Calculated properties

crystal & space group & system & theory & tensile surface stress τ averaged over in-plane directions [N/m] \\
\hline
(100) TiRuSi surface & No. 62 & Ti termination above Ru & r2SCAN meta-GGA & -0.9 \\